{"formula": "wurtzite MgSe", "sg": "P63mc", "case": "Hf substituting for Mg, 1 in 24", "xc": "r²SCAN", "lattice constant a [angstrom]": 4.236, "c [angstrom]": 6.807, "average distance from the impurity site to the 4 nearest atoms [angstrom]": 2.660, "ΔV_atom/V_atom [%]": 0.550}